DFT results

Within ωB97M-V/C-PCM//B3LYP-D4, Si–Ge bond cleavage in SiH2(OH)-Ge(SiH3)3 (a cluster model of SiGe) by HF in aqueous solution (3 additional explicit water molecules, 1 M etchant, associative pathway, not the lowest path found) (remark: this method missed its lab check; the vibrations don't confirm a saddle; ωB97M-V's barriers for Ge and SiGe are far above those from measured etch rates) is found to have a Gibbs energy barrier at 25 °C (largest rise from the reactants or any minimum reached first) of 71.0 kJ/mol. Within r2SCAN-D4/SMD//B3LYP-D4, the aqueous cleavage of the Si-O bond of Si(OH)3-OAl(OH)3⁻ (a cluster model of a silicate of Al) by HF with H3O⁺ (with 3 extra water molecules treated explicitly, 1 mol L⁻¹ preassembled etchant, via an associative pathway) (remark: this method missed its lab check; the metal has fewer neighbors than in many solids, so may react far more easily than its film; the metal may hold too few waters; forms with a further bridge, which can be much lower, were left out) is found to have a Gibbs energy barrier at 25 °C (largest rise from the reactants or any minimum reached first) of 51.9 kJ/mol and a log10 of the Eyring rate per bond in s⁻¹ (25 °C, 1 mol/L of preassociated etchant) of 3.7. Within ωB97M-V/SMD//B3LYP-D4, the aqueous oxidation of the Si-Si bond of SiH(GeH3)2-SiH3 (a cluster model of SiGe) by H2O2 (3 further explicit waters, etchant at 1 mol/L, one-step oxidation) (remark: this method missed its lab check) is found to have a Gibbs energy barrier at 25 °C (largest rise from the reactants or any minimum reached first) of 133.8 kJ/mol, a log10 of the Eyring rate per bond in s⁻¹ (25 °C, 1 mol/L of etchant) of -10.7 and a log10 of the second-order Eyring rate constant per bond in L mol⁻¹ s⁻¹ (25 °C, dilute limit) of -10.7. the hydrolytic cleavage by liquid water of the Si–O bond in Si(NHSiH3)(OSiH3)(OH)-OSiH3 (a molecular model of SiO_xN_y) (associative pathway in pure water, 3 extra explicit H2O) was studied in LC-ωPBE-D3(BJ)/SMD//B3LYP-D4 (remark: this method missed its lab check), where its Gibbs energy barrier at 25 °C (largest rise from the reactants or any minimum reached first) equals 81.0 kJ/mol and its log10 of the Eyring rate per bond in s⁻¹ (25 °C, in pure water) equals -1.4. Zr–N bond breaking by HF(aq) aided by H3O⁺(aq) at an oxidized zirconium nitride surface (cluster model: Zr(OH)3-NHZr(OH)3) (extra explicit H2O: 3, etchant: 1 mol/L, preassociated, pathway: metal binds incoming ligand first) was studied in ωB97M-V/C-PCM//B3LYP-D4 (remark: this method missed its lab check; rough, as its top isn't a saddle; the metal has fewer neighbors than in many solids, so may react far more easily than its film; the metal may hold too few waters; ωB97M-V's barriers on metals are below measured ones; forms with a further bridge, which can be much lower, were left out), where its Gibbs energy barrier at 25 °C (largest rise from the reactants or any minimum reached first) equals 67.3 kJ/mol and its log10 of the Eyring rate per bond in s⁻¹ (25 °C, 1 mol/L of preassociated etchant) equals 1.0. Within ωB97M-V/C-PCM//B3LYP-D4, F⁻-mediated splitting of SiH2(OH)-Ge(SiH3)3 (SiGe model cluster) at its Si–Ge bond under aqueous conditions (3 extra explicit H2O, [etchant] = 1 M, direct, adduct-free alternative to the lowest pathway found) (remark: this method missed its lab check; ωB97M-V's barriers for Ge and SiGe are far above those from measured etch rates) is found to have a Gibbs energy barrier at 25 °C (largest rise from the reactants or any minimum reached first) of 77.7 kJ/mol. the aqueous cleavage of the Ge-Si bond of Ge(SiH3)(OH)2-SiH3 (a cluster model of SiGe) by water (helped by H3PO4) (3 further explicit waters, etchant at 1 mol/L, direct path with no adduct) was studied in ωB97M-V/SMD//B3LYP-D4 (remark: this method missed its lab check; a lower path may exist; ωB97M-V's barriers for Ge and SiGe are far above those from measured etch rates), where its Gibbs energy barrier at 25 °C (largest rise from the reactants or any minimum reached first) equals 174.6 kJ/mol, its log10 of the Eyring rate per bond in s⁻¹ (25 °C, 1 mol/L of etchant) equals -17.8 and its log10 of the second-order Eyring rate constant per bond in L mol⁻¹ s⁻¹ (25 °C, dilute limit) equals -17.8. Within PBE0-D3(BJ)/SMD//B3LYP-D4, the hydrolytic cleavage in water of the germanium–hydrogen bond of germanium modeled as a Ge(GeH3)(OH)2–H cluster (associative pathway in pure water, 3 extra explicit H2O) (remark: this method missed its lab check; ωB97M-V's barriers for Ge and SiGe are far above those from measured etch rates) is found to have a Gibbs energy barrier at 25 °C (largest rise from the reactants or any minimum reached first) of 134.3 kJ/mol and a log10 of the Eyring rate per bond in s⁻¹ (25 °C, in pure water) of -10.7. the aqueous cleavage of the Si-O bond of Si(OH)2-O in the ring Si(OH)2O(SiH2O)2 (a cluster model of strained SiO2) by OH⁻ (3 further explicit waters, etchant at 1 mol/L, an alternative to the lowest path found, associative path) was studied in ωB97M-V/C-PCM//B3LYP-D4 (remark: this method missed its lab check), where its Gibbs energy barrier at 25 °C (largest rise from the reactants or any minimum reached first) equals 64.9 kJ/mol. aqueous-phase rupture of the Zr–O linkage in Zr(OH)3-OZr(OH)3, a cluster mimicking ZrO2, by a pair of HF molecules (extra explicit H2O: 3, etchant: 1 mol/L, preassociated, pathway: metal binds incoming ligand first) was studied in r2SCAN-D4/SMD//B3LYP-D4 (remark: this method missed its lab check; the metal has fewer neighbors than in many solids, so may react far more easily than its film; the metal may hold too few waters; ωB97M-V's barriers on metals are below measured ones; forms with a further bridge, which can be much lower, were left out), where its Gibbs energy barrier at 25 °C (largest rise from the reactants or any minimum reached first) equals 45.8 kJ/mol and its log10 of the Eyring rate per bond in s⁻¹ (25 °C, 1 mol/L of preassociated etchant) equals 4.8. HF2⁻-induced splitting of Al(OH)F(H2O)-OAl(OH)2(H2O) (Al2O3 model cluster) at its Al–O bond under aqueous conditions (3 additional explicit water molecules, 1 M etchant, pathway in which the metal first binds the incoming group) was studied in LC-ωPBE-D3(BJ)/SMD//B3LYP-D4 (remark: this method missed its lab check; the metal has fewer neighbors than in many solids, so may react far more easily than its film; the metal may hold too few waters; ωB97M-V's barriers on metals are below measured ones; forms with a further bridge, which can be much lower, were left out), where its Gibbs energy barrier at 25 °C (largest rise from the reactants or any minimum reached first) equals 40.9 kJ/mol and its log10 of the Eyring rate per bond in s⁻¹ (25 °C, 1 mol/L of etchant) equals 5.6. Within r2SCAN-D4/SMD//B3LYP-D4, the aqueous cleavage of the Al-O bond of Al(OH)2(H2O)-OAl(OH)2(H2O) (a cluster model of Al2O3) by HBr (3 further explicit waters, etchant at 1 mol/L, its parts already together, direct path with no adduct) (remark: this method missed its lab check; the metal has fewer neighbors than in many solids, so may react far more easily than its film; the metal may hold too few waters; ωB97M-V's barriers on metals are below measured ones; forms with a further bridge, which can be much lower, were left out) is found to have a Gibbs energy barrier at 25 °C (largest rise from the reactants or any minimum reached first) of 52.5 kJ/mol and a log10 of the Eyring rate per bond in s⁻¹ (25 °C, 1 mol/L of preassociated etchant) of 3.6. the Ge(OH)2F-OSiH3 + HF2⁻ reaction (aqueous, Ge-O cleavage, SiGe oxide cluster model) (associative attack at 1 molar etchant, with 3 more water molecules included explicitly) was studied in ωB97M-V/SMD//B3LYP-D4 (remark: this method missed its lab check), where its Gibbs energy barrier at 25 °C (largest rise from the reactants or any minimum reached first) equals 31.0 kJ/mol and its log10 of the Eyring rate per bond in s⁻¹ (25 °C, 1 mol/L of etchant) equals 7.4. neutral Si–N hydrolysis of Si(NH2)2F-NHSiH3 (Si3N4 cluster model) in water (alternative associative route rather than the lowest found, in neat water with 4 additional explicit waters) was studied in ωB97M-V/C-PCM//B3LYP-D4 (remark: this method missed its lab check; ωB97M-V's Si-N barriers are far below those from measured etch rates), where its Gibbs energy barrier at 25 °C (largest rise from the reactants or any minimum reached first) equals 63.2 kJ/mol. Within r2SCAN-D4/SMD//B3LYP-D4, the aqueous cleavage of the Ge-O bond of GeH2(GeH3)-OH (a cluster model of germanium) by H2O2 (keeping its O-O bond) (3 further explicit waters, etchant at 1 mol/L, associative path) (remark: this method missed its lab check) is found to have a Gibbs energy barrier at 25 °C (largest rise from the reactants or any minimum reached first) of 78.5 kJ/mol and a log10 of the Eyring rate per bond in s⁻¹ (25 °C, 1 mol/L of etchant) of -1.0. Within LC-ωPBE-D3(BJ)/SMD//B3LYP-D4, F⁻-mediated splitting of Ge(SiH3)(OH)2-SiH3 (SiGe model cluster) at its Ge–Si bond under aqueous conditions (3 extra explicit H2O, [etchant] = 1 M, direct, adduct-free alternative to the lowest pathway found) (remark: this method missed its lab check; ωB97M-V's barriers for Ge and SiGe are far above those from measured etch rates) is found to have a Gibbs energy barrier at 25 °C (largest rise from the reactants or any minimum reached first) of 140.6 kJ/mol. the aqueous cleavage of the Si-O bond of SiF2-O in the ring SiF2O(SiH2O)4 (a cluster model of SiO2) by water (helped by H3PO4) (3 further explicit waters, etchant at 1 mol/L, associative path) was studied in ωB97M-V/SMD//B3LYP-D4 (remark: this method missed its lab check), where its Gibbs energy barrier at 25 °C (largest rise from the reactants or any minimum reached first) equals 60.2 kJ/mol, its log10 of the Eyring rate per bond in s⁻¹ (25 °C, 1 mol/L of etchant) equals 2.2 and its log10 of the second-order Eyring rate constant per bond in L mol⁻¹ s⁻¹ (25 °C, dilute limit) equals 2.2. the aqueous reaction of water with the SiO2 model cluster SiF3-OSiF3 that breaks the Si–O bond (associative pathway in pure water, 3 extra explicit H2O) was studied in ωB97M-V/SMD//B3LYP-D4 (remark: this method missed its lab check), where its Gibbs energy barrier at 25 °C (largest rise from the reactants or any minimum reached first, even off the path) equals 32.8 kJ/mol and its log10 of the Eyring rate per bond in s⁻¹ (25 °C, in pure water) equals 7.0. Within LC-ωPBE-D3(BJ)/SMD//B3LYP-D4, aqueous-phase Si–N bond breaking by HF in silicon nitride modeled by the Si(OH)2F-NHSiH3 cluster (associative attack at 1 molar etchant, with 3 more water molecules included explicitly) (remark: this method missed its lab check; ωB97M-V's Si-N barriers are far below those from measured etch rates) is found to have a Gibbs energy barrier at 25 °C (largest rise from the reactants or any minimum reached first) of 41.7 kJ/mol and a log10 of the Eyring rate per bond in s⁻¹ (25 °C, 1 mol/L of etchant) of 5.5. Within PBE0-D3(BJ)/SMD//B3LYP-D4, aqueous Si–N bond cleavage by HF and H3O⁺ at a Si(NH2)-NH corner site of the Si4(NH)6 cage model of silicon nitride (other corners H-terminated) (3 extra explicit H2O, [preassociated etchant] = 1 M, direct route, no adduct) (remark: this method missed its lab check; ωB97M-V's Si-N barriers are far below those from measured etch rates) is found to have a Gibbs energy barrier at 25 °C (largest rise from the reactants or any minimum reached first) of 20.0 kJ/mol and a log10 of the Eyring rate per bond in s⁻¹ (25 °C, 1 mol/L of preassociated etchant) of 9.3. Within ωB97M-V/SMD//B3LYP-D4, the aqueous oxidation of the Ge-H bond of GeH(GeH3)2-H (a cluster model of germanium) by H2O2 with HF (one-step oxidation mechanism, with 3 additional explicit waters, etchant as a preformed complex at 1 M) (remark: this method missed its lab check; B3LYP-D4 and ωB97M-V disagree, so the saddle may be misplaced; probably too high, as this functional overestimates saddles with a long O-O bond; ωB97M-V's barriers for Ge and SiGe are far above those from measured etch rates) is found to have a Gibbs energy barrier at 25 °C (largest rise from the reactants or any minimum reached first) of 145.9 kJ/mol and a log10 of the Eyring rate per bond in s⁻¹ (25 °C, 1 mol/L of preassociated etchant) of -12.8. the HF-aided reaction of liquid water with SiH(SiH3)2-F (a cluster model of silicon after a halogen etch) that breaks the Si-F bond (explicit solvation by 3 extra waters, 1 molar etchant, direct channel, not via an adduct) was studied in PBE0-D3(BJ)/SMD//B3LYP-D4 (remark: this method missed its lab check), where its Gibbs energy barrier at 25 °C (largest rise from the reactants or any minimum reached first) equals 66.4 kJ/mol and its log10 of the Eyring rate per bond in s⁻¹ (25 °C, 1 mol/L of etchant) equals 1.2. Within DLPNO-CCSD(T)/CBS//B3LYP-D4 plus ωB97M-V/SMD solvation, the hydrolytic cleavage of the Si-Si bond of SiH(SiH3)2-SiH3 in liquid water (cluster model for Si) (direct mechanism in pure water, no adduct, 3 extra explicit H2O, alternative to the lowest-energy path found) (remark: this method missed its lab check) is found to have a Gibbs energy barrier at 25 °C (largest rise from the reactants or any minimum reached first) of 157.1 kJ/mol. Within PBE0-D3(BJ)/SMD//B3LYP-D4, H3PO4-assisted hydrolysis of the Si–O bond in the SiO2 cluster model SiF3-OSiH3 in aqueous solution (associative attack at 1 molar etchant, with 3 more water molecules included explicitly) (remark: this method missed its lab check) is found to have a Gibbs energy barrier at 25 °C (largest rise from the reactants or any minimum reached first) of 47.7 kJ/mol and a log10 of the Eyring rate per bond in s⁻¹ (25 °C, 1 mol/L of etchant) of 4.4.